First-principles data

| Compound | Symmetry | Functional | Remark | Result |
|---|---|---|---|---|
| NiMnTeO6 | P4_2nm, no. 102 | r²SCAN+U | - | highest phonon frequency ω_max 761 1/cm; ⟨ωph⟩ 411 1/cm; first-moment Debye temperature 788 K; widest phononic band gap 66 1/cm; zero-point energy 76.4 meV/atom; constant-volume specific heat capacity at 298 K 0.476 J/(g K) |
| Mg30NiFeO32 | P4/mmm, no. 123 | r²SCAN+U | - | highest phonon frequency ω_max 696 1/cm; maximum longitudinal phonon frequency at the Gamma point 695 1/cm; ⟨ωph⟩ 395 1/cm; first-moment Debye temperature 758 K; widest phononic band gap 0 1/cm; zero-point energy 73.5 meV/atom |
| In2Ru2O7 | Fd-3m, no. 227 | r²SCAN | has imaginary modes; may be too low, without LO-TO splitting | highest phonon frequency ω_max 759 1/cm |
| Cd3Te2S | P3m1, no. 156 | r²SCAN+rVV10 | - | highest phonon frequency ω_max 284 1/cm; maximum longitudinal phonon frequency at the Gamma point 284 1/cm; ⟨ωph⟩ 121 1/cm; first-moment Debye temperature 233 K; widest phononic band gap 23 1/cm; zero-point energy 22.6 meV/atom |